Computed values

Q: What does RPBE//rev-vdW-DF2 give for N(CH3)2 adsorbed on Si-terminated ZrSi2(021) (axes c < a < b) (remark: the same calculation in rev-vdW-DF2 missed its lab check)?
A: The formation energy relative to CH4(g), NH3(g) and H2(g) is 1.70 eV.

Task: estimate the CCSD(T)//ωB97X-D3(BJ) result for e + (CF3)2C=CH2 → CF3C(CF2)CH2 + F+ + 2e (dissociative ionization, gas phase) (parent molecule: hexafluoroisobutene).
Answer: thermochemical onset at 0 K 22.26 eV

Task: estimate the rev-vdW-DF2 result for the surface reaction NH3* + F* ⟶ NH2* + HF* on the Co(0001) slab (remark: not checked against measurements).
Answer: energy change of the surface reaction, each species adsorbed on its own 0.82 eV

Task: estimate the DFT (r2SCAN) result for a Ge-for-Si substitution (GeSi) in β-Si3N4 (space group P6_3/m) (ground-state structure at each charge state q) (remark: not checked against measurements).
Answer: lowest eigenvalue of the elastic dipole tensor in charge state 0 (positive for lattice expansion) 6.0 eV, P2 (q = 0), elastic dipole tensor eigenvalue with P1 ≤ P2 ≤ P3 (positive for expansion) 6.8 eV and largest principal value of the elastic dipole tensor in charge state 0 (positive for lattice expansion) 6.8 eV

Q: What does DFT (r2SCAN) give for a Zn atom (bonded to 4 O; 3.22 Å from the defect) at interstitial H (charge -1; as H on metal; nearest metals Zn at 1.7 Å, In at 1.8 Å, Zn at 2.6 Å, Ga at 3.2 Å and Zn at 3.2 Å) in amorphous InGaZnO_x (In/Ga/Zn molar ratio 1/1/4) (remark: such values missed their lab check; a learned potential made the glass; usually not the lowest form at this charge)?
A: The ⁶⁷Zn quadrupolar coupling constant C_Q is 15.8 MHz and the ηQ is 0.36.

Task: estimate the PBEsol ΔSCF on r2SCAN+rVV10 geometries result for a surface Mo atom (bonded to 2 O and 10 Mo, and to O of the adsorbate; 1.1 Å below the adsorbate-free surface's top heavy atom) beside intact adsorbed CF3COOH on Mo(110), with half a layer of O in threefold hollows (2×1) (coverage 0.89 per nm²) (remark: its lab check passed, but had no case like this; at best metastable, as a reacted form is lower).
Answer: binding energy Eb of the molybdenum 3d5/2 level with respect to the Fermi energy after calibration to one experimental line 228.35 eV and binding energy offset of the molybdenum 3d5/2 photoemission peak from the substrate's own peak 0.45 eV

Q: What does ωB97M-V//ωB97X-D3(BJ) give for the gas-phase dissociative electron attachment e⁻ + C2HF3 → CHF=CF⁻ + F (parent molecule: trifluoroethylene) (remark: not checked against measurements)?
A: The thermochemical onset at 0 K is 3.46 eV.

Task: estimate the HSE06 on r2SCAN geometries result for a Ga atom (bonded to 5 O; 3.06 Å from the defect) at interstitial H (charge +1; as a hydroxyl; nearest metals In at 2.6 Å, In at 2.6 Å, In at 2.9 Å, Ga at 3.1 Å and In at 3.1 Å) in low-density a-InGaZnO4 (ρ = 5.24 g/cm³) (remark: such values missed their lab check; a learned potential made the glass).
Answer: ⁷¹Ga quadrupolar coupling constant C_Q -10.4 MHz

Task: estimate the ωB97M(2)//PBE0-D3(BJ) result for the gas-phase reaction Sc(NEtMe)3 + H2O → Sc(NEtMe)2(OH) + HNEtMe (remark: not checked against measurements).
Answer: reaction enthalpy at 298 K -70.3 kJ mol⁻¹

Task: estimate the optB88-vdW//rev-vdW-DF2 result for the reaction RhCl(PF3)2* → Rh(PF3)2* + Cl* on Rh(211) (remark: this method puts whole depositions too far uphill; a bond is so stretched that an adsorbate may be little more than its pieces).
Answer: energy change of the surface reaction, each species adsorbed on its own -0.63 eV

Task: estimate the ωB97M-V//ωB97X-D3(BJ) result for the gas-phase oxygen atom transfer (OAT) reaction of CuCl with N2O forming CuOCl and N2 (remark: this method missed its lab check on activation energies).
Answer: enthalpy of the activated complex at 298 K relative to the separated-reactant asymptote (triplet route, elementary step 1 of 2) 176.9 kJ mol⁻¹

Q: What does LAK on r2SCAN geometries give for an O atom (neighbours Zn at 1.99 Å (which has 4 O), In at 2.06 Å (4 O), In at 2.18 Å (6 O), In at 2.18 Å (6 O); 3.22 Å from the defect) at an O vacancy (charge +1; the missing O was bonded to 3 In and 1 Zn; nearest metals Zn at 2.0 Å, In at 2.1 Å, In at 2.6 Å, In at 3.1 Å and Zn at 3.6 Å) in amorphous InGaZnO_x (In/Ga/Zn molar ratio 4/2/3) (remark: a learned potential made the glass; it may ionize in a larger cell; this form is never the stable one in HSE06)?
A: The l = 0 component of the spin population in the atom's PAW augmentation sphere is 0.004 electrons and the α minus β p-electron population in the atom's PAW sphere is 0.037 electrons.

Q: What does transition-state theory on HSE06-D3(BJ)//r2SCAN+rVV10 give for the reaction O-H* + HfCl4 → O-HfCl3* + HCl at a full inhibitor layer of hexanethiol (bound by HexSH + OH* → C6H13S* + H2O; 4.2 per nm²), less one molecule per cell, on a-HfO2 (6.7 OH/nm²) (supercell area 1.19 nm², p_gas = 10 Pa) (remark: not checked against measurements; one patch of a glass that a learned potential made; the separated products may be too high; with estimated vibrations)?
A: The Ea for desorption of the gaseous product (Arrhenius, 250 °C) is 0.18 eV and the log10 of the desorption rate constant of the gaseous product in s⁻¹ at 250 °C is 12.5.

Task: estimate the r2SCAN+rVV10 result for germanium (100) surface, initially bare with p(2×2) buckled dimers, after adsorption of 4.7 × 10¹⁴ HF molecules/cm² (1.28 nm² surface cell) (remark: a rebuilt layer, which a real surface needn't reach).
Answer: number of broken back bonds per cell 2

Task: estimate the DD-RSH-CAM result for a Sn-for-Hf substitution (SnHf) in hafnon (HfSiO4) (remark: this charge state isn't settled).
Answer: distance between Sn and its nearest neighbor O in the -2 charge state 2.30 Å and tin displacement from the lattice site in the -2 charge state 0.00 Å

Task: estimate the HSE06 on r2SCAN geometries result for an O atom (neighbours Ga at 1.83 Å (which has 4 O), Ga at 1.88 Å (4 O), In at 2.09 Å (4 O); 2.98 Å from the defect) at an O vacancy (charge +1; the missing O was bonded to 1 In and 2 Ga; nearest metals Ga at 1.8 Å, In at 2.0 Å, Ga at 2.5 Å, Ga at 3.4 Å and Ga at 3.5 Å) in amorphous oxide of In and Ga in the atomic ratio 1:5 (remark: a learned potential made the glass).
Answer: l = 0 component of the spin population in the atom's PAW augmentation sphere 0.009 electrons and α minus β p-electron population in the atom's PAW sphere 0.055 electrons

Task: estimate the ωB97M-V//r2SCAN+rVV10 with a CCSD(T) cluster correction result for the etch step (*O)3Si(OH) + HF(g) + H2O(g) → (*O)3SiF + H2O(g) + H2O(g) (HF replacing OH, with H2O as the proton's relay) on a-SiO2 with 4.1 OH/nm² (site with one Si atom initially bonded to four O atoms (1.59, 1.61, 1.64, 1.65 Å), 1.45 nm² surface cell) (remark: r2SCAN+rVV10 missed its lab check on barriers; one patch of a glass that a learned potential made; one site of one small amorphous model; the surface is metastable, as it has a lower form).
Answer: E(TS) − E(adsorbed state) 1.32 eV, TS energy relative to separated reactants 0.16 eV and reverse barrier height referenced to an intermediate 1.10 eV

Q: What does RPBE give for interstitial N (N_i) in body-centered cubic Nb (at the lowest point of the migration energy curve) (remark: the same calculation in PBEsol missed its lab check)?
A: The lowest eigenvalue of the elastic dipole tensor (positive for lattice expansion) is 5.3 eV, the P2, elastic dipole tensor eigenvalue with P1 ≤ P2 ≤ P3 (positive for expansion) is 5.3 eV and the largest eigenvalue of the defect force-dipole tensor (positive when the defect expands the lattice) is 12.6 eV.

Task: estimate the ωB97M-V//ωB97X-D3(BJ) result for the gas-phase reaction CoOCl2⁻ → CoOCl + Cl⁻ (remark: not checked against measurements; the double hybrid and the other functionals disagree).
Answer: dissociation energy at 0 K 2.73 eV

Task: estimate the DFT (r2SCAN) result for an extra Rh atom in amorphous HfSiO4 (charge +1, Fermi level at mid-gap, mean over cells' lowest sites) (remark: not checked against measurements; a learned potential made the glass).
Answer: heat of solution relative to bulk Rh 2.28 eV and solution energy relative to a free Rh atom -3.12 eV

Q: What does optB88-vdW//rev-vdW-DF2 give for C2H4* → CH2CH* + H* on Al/Sc-terminated Al3Sc(111) (remark: the same calculation in rev-vdW-DF2 missed its lab check)?
A: The energy barrier for the surface reaction from the adsorbed initial state is 1.03 eV and the apparent activation energy relative to the gas-phase reactant is 0.06 eV.

Q: What does DLPNO-CCSD(T)/CBS//B3LYP-D4 plus ωB97M-V/SMD solvation with no outer waters give for the solution-phase exchange [SbF5(OH)]⁻ + HF ⇄ [SbF6]⁻ + H2O (solvent: water) (remark: not checked against measurements, and ωB97M-V/SMD's mean absolute error on binding constants is 8.1 log units)?
A: The log Keq at 25 °C is 3.0.

Q: What does LAK + Boltzmann transport with a constant mean free path give for zirconium nickel antimonide (Zr5NiSb3) (space group P6_3/mcm) (r2SCAN-optimized geometry) (remark: not checked against measurements)?
A: The transverse ordinary magnetoresistance Δρ/ρ0 (three-axis mean, B × mean free path = 100 T·nm) is 3.4 %, the transverse ordinary magnetoresistance Δρ/ρ0 (three-axis mean, B × mean free path = 1000 T·nm) is 92 %, the three-axis-averaged longitudinal orbital magnetoresistance at Bλ = 100 T·nm is 1.6 % and the three-axis-averaged longitudinal orbital magnetoresistance at Bλ = 1000 T·nm is 23 %.

Task: estimate the RPBE//rev-vdW-DF2 result for surface-bound NO on the Ni-terminated (100) plane of delta-phase Ni2Si (unit-cell axes b < a < c) (surface cell area 1.05 nm²) (remark: not checked against measurements; the surface itself rearranges; at best metastable in rev-vdW-DF2).
Answer: average binding energy per adsorbate at 15.3 per nm², with negative meaning bound -0.51 eV

Q: What does r2SCAN+rVV10//rev-vdW-DF2 give for SiBr3CH3* dissociation to SiBr2CH3* + Br* over Si-terminated TiSi(210) (lattice constants b < c < a) (remark: not checked against measurements)?
A: The energy change of the surface reaction, each species adsorbed on its own is -1.56 eV.

Q: What does PBEsol (partly with r2SCAN force constants) + T-matrix and Boltzmann transport give for interstitial Fe (Fe_i) in zinc-blende GaAs (space group F-43m) (neutral defect with 2 unpaired electrons, concentration 1 × 10²⁰ cm⁻³) (remark: the same calculation in r2SCAN missed its lab check; leaves out scattering by the defect's spin or reorientation)?
A: The kL (T = 300 K, boundary scattering length 20 nm) is 4.83 W m-1 K-1, the kL (T = 300 K, boundary scattering length 100 nm) is 9.01 W m-1 K-1 and the kL (T = 300 K, boundary scattering length 1000 nm) is 15.1 W m-1 K-1.

Q: What does DFT (r2SCAN) give for an O atom (bonded to 3 Ga; 2.81 Å from the defect) at interstitial H (charge -1; as H on metal; nearest metals Ga at 1.7 Å, Ga at 2.0 Å, Ga at 2.5 Å, Zn at 2.9 Å and Ga at 3.1 Å) in amorphous oxide of Ga and Zn in the atomic ratio 5:1 (remark: such values missed their lab check; a learned potential made the glass; usually not the lowest form at this charge)?
A: The ¹⁷O QCC (C_Q) is 4.83 MHz and the ηQ is 0.65.

Q: What does HSE06 on r2SCAN geometries give for an In atom (bonded to 6 O; 3.66 Å from the defect) at an O vacancy (charge +2; the missing O was bonded to 1 In and 3 Zn; nearest metals Zn at 2.0 Å, Zn at 2.2 Å, In at 2.4 Å, Zn at 2.7 Å and Zn at 3.3 Å) in amorphous oxide of In and Zn in the atomic ratio 1:2 (remark: such values missed their lab check, which had only other elements; a learned potential made the glass; includes a lasting rearrangement of the glass)?
A: The ¹¹⁵In NMR quadrupolar coupling parameter C_Q is 152 MHz.

Task: estimate the ωB97X-D3(BJ) result for gaseous Mo(OSi(OSiH3)3)(OH)Br2.
Answer: μ 4.13 D

Q: What does RPBE ΔSCF on r2SCAN+rVV10 geometries give for a surface Ti atom (bonded to H and 8 Si, and to C of the adsorbate; level with the adsorbate-free surface's top heavy atom) beside reacted Ta(NMe2)5 (split into C8H24N4Ta (on Si and Ti) and C2H6N (on Ti)) on clean C54-TiSi2(001) slab (areal coverage of 0.64 per square nanometer) (remark: its lab check passed, but had no case like this; the thin slab distorts; the surface is metastable, as it has a lower form; its calibration, in a metal, may not carry over; other products may be lower)?
A: The binding energy Eb of the titanium 2p3/2 level with respect to the Fermi energy after calibration to one experimental line is 453.77 eV.

Q: What does rev-vdW-DF2 give for SiH3SiHSiH3 adsorbed on Ru/Si-terminated CsCl-type RuSi(110) precovered with 1.2 dmbd per nm² (1.7 nm² cell, dmbd: 2,3-dimethylbutadiene) (remark: this method missed its lab check on clean surfaces; a bond is so stretched that an adsorbate may be little more than its pieces; an adsorbed state may be short-lived)?
A: The formation energy relative to SiH4(g) and H2(g) is -2.67 eV.

Q: What does rev-vdW-DF2 give for CH2CNH* on Ni/Si-terminated NiSi(111) (remark: this method missed its lab check on binding energies)?
A: The Gibbs free energy change on adsorption (harmonic) at 200 °C and 10 Pa is -1.17 eV, the Gibbs free energy change on adsorption (harmonic) at 300 °C and 10 Pa is -0.87 eV and the Gibbs free energy change on adsorption (harmonic) at 400 °C and 10 Pa is -0.58 eV.